Nb (niobium metal), (111)-oriented film, around 10 angstroms thick, outermost niobium swapped out for titanium
functional: PBE
mean distance to the closest neighbouring atom: 2.716 angstrom
height difference Δz between the highest and lowest atoms: 9.073 angstrom
nearest-neighbour distance from a substitution site to the rest of the slab: 2.644 angstrom

(010)-oriented Nb$_{4}$As$_{3}$P surface in Cm, monoclinic, 3.4 Å thick film
functional: r²SCAN
mean distance to the closest neighbouring atom: 2.462 angstrom
distance between the top and bottom atomic planes of the slab: 4.826 angstrom
shortest interatomic distance: 2.413 angstrom

clausthalite (lead(II) selenide), (001) surface plane, 15.4 Å thick film
functional: PBEsol
mean distance to the closest neighbouring atom: 2.933 angstrom
distance between the top and bottom atomic planes of the slab: 12.08 angstrom
shortest interatomic distance: 2.883 angstrom

BaCa2As2 in Cmc21, (100) surface, 4.6 Å film
functional: PBEsol
mean distance to the closest neighbouring atom: 2.918 angstrom
distance between the top and bottom atomic planes of the slab: 5.094 angstrom
shortest interatomic distance: 2.836 angstrom